DFT results

1. α-MnTe, transition: Néel: r²SCAN+rVV10 fit to orders mean-field T_N from exchange constants fitted to magnetic orderings 553 K, θ$_{CW}$ (fit to energies of magnetic configurations) -802 K, spin-wave bandwidth from exchange constants fitted to magnetic orderings 63 meV, magnon speed from a fit to the energies of magnetic configurations 31.0 km/s [experiment: Curie-Weiss temperature = -690 K (hexagonal, polycrystal, magnetic susceptibility)]